[DFT-r2SCAN] ferroelectric LN (space group R3c), -3% uniaxial strain along [1-100] (remark: doubtful): mean electron effective mass = 1.27 m_e
[PBEsol+D3(BJ)] CsPbCl2Br perovskite (space group P4/mmm), -1.2% biaxial strain in the (100) plane: energy relative to the unstrained cell = 2.481 meV/atom, mean in-plane stress, positive in tension = -0.879 GPa
[MACE-MPA-0 (machine-learned potential)] CuGaBSe4 (space group I-4) (remark: without LO-TO splitting): highest zone-center phonon frequency = 489 cm-1
[DFT-PBEsol] AgCuSnSe3 (space group Cm), +1.5% uniaxial strain along [100]: lattice constant a = 13.81 Å, lattice constant b = 4.133 Å, lattice constant c = 5.805 Å, density = 5.852 g/cm³, mean distance to the nearest neighbour = 2.453 Å, shortest distance from Cu to its first shell of neighbours = 2.376 Å